Simulation summary

amorphous Ga-Zn oxide (Ga:Zn = 1:5), Zn atom (bonded to 4 O; 2.93 Å from the defect) at an O vacancy holding one H (charge +1; as H on metal; the missing O was bonded to 4 Zn; nearest metals Zn at 1.6 Å, Zn at 2.0 Å, Zn at 2.1 Å, Zn at 2.9 Å and Zn at 3.5 Å)
functional: HSE06 on r²SCAN geometries
remark: such values missed their lab check; a learned potential made the glass
⁶⁷Zn NMR quadrupolar coupling parameter C_Q: 23.7 MHz

bare Ru(0001), loss peak (mostly the C-O stretch of CO bonded to W; the higher in wavenumber of 2 such) in the infrared difference spectrum (after less before, reacting groups only, field normal to the surface, 20 cm-1 line width) of the step W(CO)5* → W(CO)4* + CO* (earlier: W(CO)6 dissociates at its bond to CO), 1.0 nm² cell
functional: r²SCAN+rVV10
remark: not checked against measurements; the product may have lower forms
magnitude of the negative IR difference peak per cell, as the intensity of one line of equal height: 290 km/mol

supported Bi_6 cluster on bare β-phase Mo$_2$N(001), no reaction with the surface
functional: RPBE
remark: the same calculation in r2SCAN+rVV10 missed its lab check; a larger cell may hold a lower, longer shape
heaped or upright minus flat-lying energy difference: 1.54 eV

Si (Fd$\bar{3}$m, cubic), perfect 60° dislocation with an interstitial Ga at its core,, Burgers vector 1/2⟨110⟩, line along ⟨110⟩, glide plane (111), core structure: glide set, with a 5/7 ring and its core atoms paired along the line, one defect per 15.4 Å of line
functional: HSE06 on r²SCAN geometries
remark: the same calculation in r2SCAN missed its lab check
defect–dislocation interaction energy, attraction counted as positive, Fermi energy 0.23 eV above the valence band edge: 1.83 eV
defect–dislocation interaction energy, attraction counted as positive, Fermi energy 0.73 eV above the valence band edge: 1.83 eV

adsorbate-free rutile-type TiO$_2$(110), ordered monolayer of the carboxylic acid C13H26O2 (R-COOH → RCOO* + H*, R = dodecyl, H* on a surface anion), 2-molecule cell, 3.49 molecules/nm²
functional: rev-vdW-DF2
remark: this kind of calculation missed its lab check; sensitive to the slab's thickness
monolayer thickness (top atom of the uncoated surface to top atom of the molecules, excluding H): 11.4 Å

amorphous In-Ga oxide (In:Ga = 1:5), O atom (bonded to 1 In and 3 Ga; 2.75 Å from the defect) at interstitial H (charge -1; as H on metal; nearest metals Ga at 1.5 Å, Ga at 2.7 Å, Ga at 2.8 Å, Ga at 2.9 Å and Ga at 3.1 Å)
functional: LAK on r²SCAN geometries
remark: such values missed their lab check; a learned potential made the glass; usually not the lowest form at this charge
NQCC C_Q for ¹⁷O: 2.74 MHz

chlorine incorporated in place of oxygen in an amorphous In-Zn-O network (In-to-Zn ratio of 2 to 1), O site, originally CN = 4 with r(O–Zn) = 1.96, 2.04 Å and r(O–In) = 2.13, 2.20 Å, E$_C$ − E$_F$ = 0, w.r.t. ½Cl$_2$ and ½O$_2$
functional: HSE
remark: a learned potential made the glass; not checked against measurements; one site in one model
formation energy in charge state +1: 1.32 eV

Rh_i in amorphous Al$_3$O$_3$N, midgap Fermi level
functional: r²SCAN
remark: not checked against measurements; a learned potential made the glass
preferred charge state: 1 e

In dangling-bond defect (two In–As back bonds, one In–O) in the interfacial region of Al$_2$O$_3$ on In-terminated InAs(001), 0.7 Å into the InAs from interface 2, the lower cation-terminated (001) face of InAs against Al2O3, total charge 0, reaction: In• + NH3 → In-NH2 + H
functional: HSE
remark: one path at one site in one model; the released atom ends up bonded, not free; a carrier stays in the bands, so the reacting atoms have another charge; not checked against measurements
energy change of the reaction (products minus reactants): 1.25 eV

tetragonal PbZr$_{0.5}$Ti$_{0.5}$O$_3$(001) thin film (space group P4mm) with iridium (001) top and bottom electrodes shorted together, 17 cation planes thick, ending in PbO, ordered alloy, fcc Ir strained to fit the film, abrupt single-domain model, planes counted from the interface that the polarization points away from
functional: r²SCAN+rVV10
remark: not checked against measurements
average cation charge from Bader analysis in cation layer 7: 1.40 e
average cation charge from Bader analysis in cation layer 8: 2.45 e
average cation charge from Bader analysis in cation layer 9: 1.40 e
average cation charge from Bader analysis in cation layer 10: 2.45 e
average cation charge from Bader analysis in cation layer 11: 1.40 e
average cation charge from Bader analysis in cation layer 12: 2.45 e

wurtzite ZnO (P63mc), N on O's site next to S on O's site, charge +2, spin 1/2, about C1 symmetry, nucleus: Zn with 3 O at 1.91 to 1.95 Å and 1 S at 2.38 Å, 3.3 Å from the atom with the most spin
functional: PBEsol on HSE06 geometries
⁶⁷Zn quadrupolar coupling constant C$_Q$: 34.5 MHz
atomic spin population (Voronoi partitioning): 0.029 electrons

ZrSi$_2$ (Cmcm, orthorhombic), C49 structure, axes c < a < b, in shear on (100) along [001], other stresses relaxed
functional: r²SCAN
remark: past the first instability in r2SCAN
volumetric strain at a shear strain of 14%: 2.6 %
volumetric strain at a shear strain of 17.5%: 3.9 %
volumetric strain at a shear strain of 21%: 5.2 %
volumetric strain at a shear strain of 24.5%: 6.7 %
volumetric strain at a shear strain of 28%: 8.2 %

α-quartz SiO2 (P3221), Ge on Si's site next to interstitial Li, charge 0, spin 1/2, about C1 symmetry, nucleus: O with 2 Si at 1.61 Å, 3.35 Å from the atom with the most spin
functional: r²SCAN on HSE06 geometries
remark: this charge is never the stable one; in a test radical the isotropic part was over 25% off the all-electron value
isotropic ¹⁷O hyperfine constant A$_{iso}$: -18.7 MHz
uniaxial hyperfine constant b of the oxygen-17 nucleus (A∥ = a + 2b): -1.93 MHz

gas-phase dissociative ionization e⁻ + LaCl3(NMe3) → LaCl3 + NMe3⁺ + 2 e⁻
functional: r²SCAN-D4//ωB97X-D3(BJ)
remark: not checked against measurements
thermochemical reaction threshold ΔE(0 K): 8.90 eV

cubic Y2O3 (Ia-3), Cl on O's site, net spin 1 μB at charge 0 and 2 μB at charge -1
functional: HSE
remark: the carrier changes its orbital on the way; such barriers missed their lab check, and real ones can be far lower
classical thermal barrier for electron capture from the 1D configuration-coordinate model, starting charge state 0: 0.12 eV

dissociation of adsorbed SiH$_3$CH$_3$ into adsorbed SiH$_2$CH$_3$ and H on the Si-terminated C54-TiSi$_2$(111) surface precovered with 3.7 N(CH$_3$)$_2$/nm², 1.36 nm² surface supercell
functional: r²SCAN+rVV10//rev-vdW-DF2
remark: not checked against measurements
reaction energy for separately adsorbed reactants and products: -0.22 eV